Simulation summary

At the TPSS level, HfSi₄C₅ (R3m) shows a calculated bandgap energy of 1.22 eV.
At the SevenNet-0 (machine-learned potential) level, Al₈C₃Ge₃ (C2/m) (remark: doubtful: it relaxed to a cell whose proportions differ from the given one's by over 8%) shows a G_VRH of 25.50 GPa, a Hill Young's modulus EH of 68.88 GPa, an isotropic Poisson ratio (VRH) of 0.351, a longitudinal wave speed cL in a polycrystal of 5.637 km s⁻¹, a transverse elastic wave velocity in the polycrystal of 2.704 km s⁻¹ and a Debye temperature (elastic) of 359.4 K.